DFT results

Within PBE0-D3(BJ)//ωB97X-D3(BJ), the dissociation of SnFBr into SnBr and F in the gas phase (remark: not checked against measurements) is found to have an energy required to break the bond at T = 0 K of 4.91 eV. HfH3(SH) → HfH3 + SH (gas phase) was studied in CCSD(T)//ωB97X-D3(BJ) (remark: not checked against measurements), where its energy required to break the bond at T = 0 K equals 4.34 eV. Within r²SCAN-D4//ωB97X-D3(BJ), the dissociation of CClBr3 into CBr3 and Cl in the gas phase (remark: not checked against measurements) is found to have an energy required to break the bond at T = 0 K of 2.72 eV. Within CCSD(T)//ωB97X-D3(BJ), the gas-phase dissociation iPr-fmd → (CH3)2CHNCNCH(CH3)2 + H (parent molecule: the neutral radical of the N,N'-diisopropylformamidinato ligand) (remark: not checked against measurements) is found to have an energy required to break the bond at T = 0 K of 1.44 eV. the dissociation of WOI into WI and O in the gas phase was studied in ωB97M-V//ωB97X-D3(BJ) (remark: not checked against measurements), where its energy required to break the bond at T = 0 K equals 7.38 eV. the reaction Sc(OH)(g) → Sc(g) + OH(g) was studied in PBE0-D3(BJ)//ωB97X-D3(BJ) (remark: not checked against measurements), where its energy required to break the bond at T = 0 K equals 4.87 eV. the gas-phase dissociation Ru(allyl)I → Ru(allyl) + I was studied in PBE0-D3(BJ)//ωB97X-D3(BJ) (remark: not checked against measurements), where its energy required to break the bond at T = 0 K equals 3.11 eV. the gas-phase dissociation OsCl4 → OsCl3 + Cl was studied in ωB97M-V//ωB97X-D3(BJ) (remark: not checked against measurements; a ground state's spin is unsure), where its energy required to break the bond at T = 0 K equals 2.69 eV. Within PBE0-D3(BJ)//ωB97X-D3(BJ), the gas-phase dissociation FNO → NF + O (remark: not checked against measurements) is found to have an energy required to break the bond at T = 0 K of 5.61 eV. the gas-phase dissociation ClNO2 → NO2 + Cl was studied in ωB97M-V//ωB97X-D3(BJ) (remark: not checked against measurements), where its energy required to break the bond at T = 0 K equals 1.46 eV. Within B2GP-PLYP-D3(BJ)//ωB97X-D3(BJ), the dissociation of SiH2F into SiH2 and F in the gas phase (remark: not checked against measurements) is found to have an energy required to break the bond at T = 0 K of 5.44 eV. TiCl3(NSi2H6) → TiCl3 + NSi2H6 (gas phase) was studied in r²SCAN-D4//ωB97X-D3(BJ) (remark: not checked against measurements), where its energy required to break the bond at T = 0 K equals 3.82 eV.